At the PET-MAD-S 1.6 (machine-learned potential) level, tetragonal niobium phosphide (I4_1md) (under biaxial strain of -0.75% in the (110) plane) shows a mean atomic volume of 15.8 Å3/atom. At the PBE level, hexagonal ordered Hf0.5Ti0.5N (P-6m2) (uniaxial strain ∥ [1-100]: -1%) shows a mean atomic volume of 10.7 Å3/atom. According to GW (G0W0@LDA), cubic zirconium silicate (F-43m) (at a pressure of 1.5 GPa) has a computed minimum direct band gap of 7.290 eV. At the PBE level, monoclinic Mn-Ir-Pd compound Mn2IrPd (C2/m) shows a D(E) averaged from about 0.4 eV below to about 0.4 eV above EF of 0.978 states/eV per atom and a max. atomic spin moment ms of 3.119 Bohr magnetons. According to PBE, rhombohedral hafnium zirconium molybdenum nitride HfZrMo4N6 (R3) (under biaxial strain of -0.8% in the (0001) plane) has a relative change in the (0001) interplanar spacing of 0.390 %. According to AM05, monoclinic NiLiP2O7 (C2) has a D(E) averaged from about 0.4 eV below to about 0.4 eV above EF of 0.318 states/eV per atom, a spin polarization near the Fermi level of 6.24 % and a max. atomic spin moment ms of 0.795 Bohr magnetons. At the PBEsol level, orthorhombic lanthanum scandium aluminum oxide LaScAl2O6 (Imm2) shows a mass density of 5.429 g/cm^3, an avg. NN distance rNN of 1.958 Å, a lattice constant a of 5.291 Å, a b lattice parameter of 7.399 Å, a unit-cell parameter c of 5.216 Å and a ⟨dNN⟩ (Sc site, 5-fold coordination) of 2.161 Å. According to PBE, tetragonal Co-Ag-Sn compound Co3Ag3Sn2 (P4mm) (at a pressure of 10 GPa) has a lattice constant a of 3.084 Å, a unit-cell parameter c of 12.53 Å, a mass density of 10.28 g/cm^3, an avg. NN distance rNN of 2.634 Å and a mean first-shell distance ⟨R⟩ for the Co site of 2.780 Å.